First-principles data

At the r²SCAN level, MgNi$_{2}$RuB$_{2}$ in No. 180 (spin polarization neglected) shows a bulk modulus of 209 GPa.
According to r2SCAN+rVV10, strontium metavanadate in No. 31 has a bulk modulus of 14 GPa.
At the r²SCAN level, VMo$_{3}$Si$_{8}$ in No. 123 shows a bulk modulus of 208 GPa.
According to r²SCAN, sodium amide in No. 82 has a bulk modulus of 15 GPa.